Simulation summary

Task: estimate the r2SCAN result for FeMnVTi [P4mm, no. 99].
Answer: Ti 3d projected DOS at the Fermi level (states/eV per Ti atom) 0.47, V 3d projected DOS at the Fermi level (states/eV per V atom) 0.43, Mn 3d projected DOS at the Fermi level (states/eV per Mn atom) 0.48 and Fe 3d projected DOS at the Fermi level (states/eV per Fe atom) 0.47

Task: estimate the r2SCAN result for MnMoNb$_{2}$ [Fm$\bar{3}$m, no. 225].
Answer: Nb 4d projected DOS at the Fermi level (states/eV per Nb atom) 0.23, Mo 4d projected DOS at the Fermi level (states/eV per Mo atom) 0.27 and Mn 3d projected DOS at the Fermi level (states/eV per Mn atom) 0.47

Q: What does r2SCAN+rVV10 give for Hf$_{2}$GaTe$_{4}$ [C2/m, no. 12]?
A: The Ga 4s projected DOS at the Fermi level (states/eV per Ga atom) is 0.023, the Ga 4p projected DOS at the Fermi level (states/eV per Ga atom) is 0.19, the Hf 5d projected DOS at the Fermi level (states/eV per Hf atom) is 0.86, the Te 5s projected DOS at the Fermi level (states/eV per Te atom) is 0.006 and the Te 5p projected DOS at the Fermi level (states/eV per Te atom) is 0.089.

Task: estimate the r2SCAN result for AlAu$_{4}$Mg$_{5}$ [P4/mmm, no. 123].
Answer: Au 5d projected DOS at the Fermi level (states/eV per Au atom) 0.050 and Al 3p projected DOS at the Fermi level (states/eV per Al atom) 0.46

Q: What does r2SCAN give for Zr$_{2}$Hf$_{2}$N$_{3}$ [C2/m, no. 12]?
A: The Hf 5d projected DOS at the Fermi level (states/eV per Hf atom) is 0.56, the Zr 4d projected DOS at the Fermi level (states/eV per Zr atom) is 0.43 and the N 2p projected DOS at the Fermi level (states/eV per N atom) is 0.099.

Q: What does r2SCAN give for SnInHf$_{4}$C$_{2}$ [P$\bar{6}$m2, no. 187]?
A: The Hf 5d projected DOS at the Fermi level (states/eV per Hf atom) is 0.45, the In 5s projected DOS at the Fermi level (states/eV per In atom) is 0.022, the In 5p projected DOS at the Fermi level (states/eV per In atom) is 0.17, the Sn 5s projected DOS at the Fermi level (states/eV per Sn atom) is 0.033, the Sn 5p projected DOS at the Fermi level (states/eV per Sn atom) is 0.26 and the C 2p projected DOS at the Fermi level (states/eV per C atom) is 0.050.

Q: What does r2SCAN give for Al$_{3}$PdLa [I4mm, no. 107]?
A: The La 5d projected DOS at the Fermi level (states/eV per La atom) is 0.86, the La 4f projected DOS at the Fermi level (states/eV per La atom) is 0.077, the Pd 4d projected DOS at the Fermi level (states/eV per Pd atom) is 0.17 and the Al 3p projected DOS at the Fermi level (states/eV per Al atom) is 0.34.

Task: estimate the r2SCAN result for TaTi$_{2}$ [P$\bar{1}$, no. 2].
Answer: Ti 3d projected DOS at the Fermi level (states/eV per Ti atom) 1.10 and Ta 5d projected DOS at the Fermi level (states/eV per Ta atom) 0.89

Task: estimate the r2SCAN result for Ca2Pd3Al5 [Ibam].
Answer: Ca 3d projected DOS at the Fermi level (states/eV per Ca atom) 0.40, Pd 4d projected DOS at the Fermi level (states/eV per Pd atom) 0.18 and Al 3p projected DOS at the Fermi level (states/eV per Al atom) 0.43

Q: What does r2SCAN give for Ba2In4Ga3Al [P-4m2]?
A: The Ba 5d projected DOS at the Fermi level (states/eV per Ba atom) is 0.18, the In 5s projected DOS at the Fermi level (states/eV per In atom) is 0.048, the In 5p projected DOS at the Fermi level (states/eV per In atom) is 0.18, the Ga 4s projected DOS at the Fermi level (states/eV per Ga atom) is 0.033, the Ga 4p projected DOS at the Fermi level (states/eV per Ga atom) is 0.21 and the Al 3p projected DOS at the Fermi level (states/eV per Al atom) is 0.17.

Task: estimate the r2SCAN result for SrCo2B2 [I4/mmm].
Answer: Sr 4d projected DOS at the Fermi level (states/eV per Sr atom) 0.19, Co 3d projected DOS at the Fermi level (states/eV per Co atom) 0.29 and B 2p projected DOS at the Fermi level (states/eV per B atom) 0.13

Q: What does r2SCAN give for Zr$_{6}$CN$_{3}$ [R3, no. 146]?
A: The Zr 4d projected DOS at the Fermi level (states/eV per Zr atom) is 0.84, the C 2p projected DOS at the Fermi level (states/eV per C atom) is 0.18 and the N 2p projected DOS at the Fermi level (states/eV per N atom) is 0.097.

Q: What does r2SCAN give for RhMgSrGe$_{2}$ [I$\bar{4}$m2, no. 119]?
A: The Sr 4d projected DOS at the Fermi level (states/eV per Sr atom) is 0.54, the Rh 4d projected DOS at the Fermi level (states/eV per Rh atom) is 1.17, the Ge 4s projected DOS at the Fermi level (states/eV per Ge atom) is 0.048 and the Ge 4p projected DOS at the Fermi level (states/eV per Ge atom) is 0.61.

Q: What does r2SCAN give for Cu$_{4}$PdSc$_{5}$ [P4/mmm, no. 123]?
A: The Sc 3d projected DOS at the Fermi level (states/eV per Sc atom) is 0.75, the Pd 4d projected DOS at the Fermi level (states/eV per Pd atom) is 0.16 and the Cu 3d projected DOS at the Fermi level (states/eV per Cu atom) is 0.11.

Q: What does r2SCAN give for GaPt$_{6}$La$_{2}$Si [Pmmn, no. 59]?
A: The La 5d projected DOS at the Fermi level (states/eV per La atom) is 0.47, the La 4f projected DOS at the Fermi level (states/eV per La atom) is 0.053, the Pt 5d projected DOS at the Fermi level (states/eV per Pt atom) is 0.28, the Ga 4s projected DOS at the Fermi level (states/eV per Ga atom) is 0.070, the Ga 4p projected DOS at the Fermi level (states/eV per Ga atom) is 0.49 and the Si 3p projected DOS at the Fermi level (states/eV per Si atom) is 0.44.

Q: What does r2SCAN give for AgCa$_{2}$Si [P2$_{1}$/m, no. 11]?
A: The Ca 3d projected DOS at the Fermi level (states/eV per Ca atom) is 0.40, the Ag 4d projected DOS at the Fermi level (states/eV per Ag atom) is 0.042 and the Si 3p projected DOS at the Fermi level (states/eV per Si atom) is 0.79.

Task: estimate the r2SCAN result for Pa$_{4}$CeO$_{10}$ [I4/mmm, no. 139].
Answer: Ce 5d projected DOS at the Fermi level (states/eV per Ce atom) 0.15, Ce 4f projected DOS at the Fermi level (states/eV per Ce atom) 0.43, Pa 6d projected DOS at the Fermi level (states/eV per Pa atom) 0.17, Pa 5f projected DOS at the Fermi level (states/eV per Pa atom) 1.95 and O 2p projected DOS at the Fermi level (states/eV per O atom) 0.030

Q: What does r2SCAN give for MgZn4Ga2 [P-1]?
A: The Zn 3d projected DOS at the Fermi level (states/eV per Zn atom) is 0.008, the Ga 4s projected DOS at the Fermi level (states/eV per Ga atom) is 0.068 and the Ga 4p projected DOS at the Fermi level (states/eV per Ga atom) is 0.38.

Q: What does r2SCAN+rVV10 give for WSe$_{2}$ [C2/m, no. 12]?
A: The W 5d projected DOS at the Fermi level (states/eV per W atom) is 0.19 and the Se 4p projected DOS at the Fermi level (states/eV per Se atom) is 0.086.

Task: estimate the r2SCAN result for MgCa$_{2}$N [R$\bar{3}$m, no. 166].
Answer: Ca 3d projected DOS at the Fermi level (states/eV per Ca atom) 0.18 and N 2p projected DOS at the Fermi level (states/eV per N atom) 0.090

Q: What does r2SCAN give for Sr7Al3N2 [Cmmm]?
A: The Sr 4d projected DOS at the Fermi level (states/eV per Sr atom) is 0.37, the Al 3p projected DOS at the Fermi level (states/eV per Al atom) is 0.89 and the N 2p projected DOS at the Fermi level (states/eV per N atom) is 0.094.

Task: estimate the r2SCAN result for Ag$_{2}$Pd$_{3}$Ca$_{8}$ [Cmmm, no. 65].
Answer: Ca 3d projected DOS at the Fermi level (states/eV per Ca atom) 0.33, Pd 4d projected DOS at the Fermi level (states/eV per Pd atom) 0.077 and Ag 4d projected DOS at the Fermi level (states/eV per Ag atom) 0.020

Q: What does r2SCAN give for Zn$_{2}$Y$_{4}$S [C2/m, no. 12]?
A: The Y 4d projected DOS at the Fermi level (states/eV per Y atom) is 0.64, the Zn 3d projected DOS at the Fermi level (states/eV per Zn atom) is 0.008 and the S 3p projected DOS at the Fermi level (states/eV per S atom) is 0.036.

Task: estimate the r2SCAN result for Ir$_{4}$MgLa$_{2}$Ge$_{3}$ [P$\bar{4}$m2, no. 115].
Answer: La 5d projected DOS at the Fermi level (states/eV per La atom) 0.89, La 4f projected DOS at the Fermi level (states/eV per La atom) 0.11, Ir 5d projected DOS at the Fermi level (states/eV per Ir atom) 0.50, Ge 4s projected DOS at the Fermi level (states/eV per Ge atom) 0.050 and Ge 4p projected DOS at the Fermi level (states/eV per Ge atom) 0.53

Q: What does r2SCAN give for PdNiNb$_{6}$ [I4/mmm, no. 139]?
A: The Nb 4d projected DOS at the Fermi level (states/eV per Nb atom) is 1.00, the Ni 3d projected DOS at the Fermi level (states/eV per Ni atom) is 0.89 and the Pd 4d projected DOS at the Fermi level (states/eV per Pd atom) is 0.45.

Task: estimate the r2SCAN result for Sn$_{4}$AlPt$_{3}$La$_{2}$ [P$\bar{4}$m2, no. 115].
Answer: La 5d projected DOS at the Fermi level (states/eV per La atom) 0.52, La 4f projected DOS at the Fermi level (states/eV per La atom) 0.10, Pt 5d projected DOS at the Fermi level (states/eV per Pt atom) 0.18, Al 3p projected DOS at the Fermi level (states/eV per Al atom) 0.15, Sn 5s projected DOS at the Fermi level (states/eV per Sn atom) 0.042 and Sn 5p projected DOS at the Fermi level (states/eV per Sn atom) 0.26

Task: estimate the r2SCAN result for LuH3 [P-3c1].
Answer: Lu 5d projected DOS at the Fermi level (states/eV per Lu atom) 0.028, Lu 4f projected DOS at the Fermi level (states/eV per Lu atom) 0.001 and H 1s projected DOS at the Fermi level (states/eV per H atom) 0.007

Q: What does r2SCAN+rVV10 give for Bi$_{2}$Cu$_{2}$CeLaSb$_{2}$ [P4mm, no. 99]?
A: The Bi 6p projected DOS at the Fermi level (states/eV per Bi atom) is 0.33, the Sb 5s projected DOS at the Fermi level (states/eV per Sb atom) is 0.005 and the Sb 5p projected DOS at the Fermi level (states/eV per Sb atom) is 0.31.

Q: What does r2SCAN give for PtNi$_{9}$Ge$_{2}$ [P4/mmm, no. 123]?
A: The Ni 3d projected DOS at the Fermi level (states/eV per Ni atom) is 1.25, the Pt 5d projected DOS at the Fermi level (states/eV per Pt atom) is 1.32, the Ge 4s projected DOS at the Fermi level (states/eV per Ge atom) is 0.051 and the Ge 4p projected DOS at the Fermi level (states/eV per Ge atom) is 0.18.

Task: estimate the r2SCAN result for Zn$_{5}$Ni$_{4}$Co [P4/mmm, no. 123].
Answer: Co 3d projected DOS at the Fermi level (states/eV per Co atom) 0.51, Ni 3d projected DOS at the Fermi level (states/eV per Ni atom) 0.33 and Zn 3d projected DOS at the Fermi level (states/eV per Zn atom) 0.010

Q: What does r2SCAN give for ordered Hf$_{0.5}$Zr$_{0.5}$N [R$\bar{3}$m, no. 166]?
A: The Hf 5d projected DOS at the Fermi level (states/eV per Hf atom) is 0.36, the Zr 4d projected DOS at the Fermi level (states/eV per Zr atom) is 0.61 and the N 2p projected DOS at the Fermi level (states/eV per N atom) is 0.11.

Q: What does r2SCAN give for Ti4Nb4Zn [I4/mmm]?
A: The Ti 3d projected DOS at the Fermi level (states/eV per Ti atom) is 1.33, the Nb 4d projected DOS at the Fermi level (states/eV per Nb atom) is 0.93 and the Zn 3d projected DOS at the Fermi level (states/eV per Zn atom) is 0.016.